| Formula | Space group | Functional | Result |
|---|---|---|---|
| Cu3Zn | P63/mmc | r2SCAN | nearest neighbours (Cu–Cu) 2.54 Å; nearest neighbours (Cu–Zn) 2.56 Å |
| CoPt3O8 | R-3m | HSE06 | sizes of the largest moments within atomic spheres (Co) 1.14 μB |
| InAcIO6 | P312, no. 149 | r2SCAN | site moments (I) 0.11 μB; site moments (O) 0.12 μB |
| ZnScLa2O | P4/mmm, no. 123 | r2SCAN | mean Bader charge (La) 1.01 e; mean Bader charge (Sc) 0.87 e; mean Bader charge (Zn) -1.38 e; mean Bader charge (O) -1.51 e |
| Ce2CaSe4 | I-42d, no. 122 | r2SCAN+rVV10 | net magnetic moment 0.00 μB per atom |
| ScBiO3 | R3c, no. 161 | r2SCAN | field gradient Vzz (Bi) -38.3 ×10²¹ V/m²; field gradient's asymmetry (Bi) 0.00; quadrupole coupling size (Bi) 391 MHz; highest NQR line (Bi) 65.1 MHz; field gradient Vzz (Sc) 2.31 ×10²¹ V/m²; field gradient's asymmetry (Sc) 0.00 |
| Rh3LaSb | Cmcm, no. 63 | r2SCAN | states at Fermi level with spin-orbit coupling 0.61 per eV per atom |
| ZnIn2Ga2 | R-3m | r2SCAN | states at the Fermi level per eV per atom of its element (Zn 3d) 0.010; states at the Fermi level per eV per atom of its element (In 5s) 0.15; states at the Fermi level per eV per atom of its element (In 5p) 0.26; states at the Fermi level per eV per atom of its element (Ga 4s) 0.11; states at the Fermi level per eV per atom of its element (Ga 4p) 0.38 |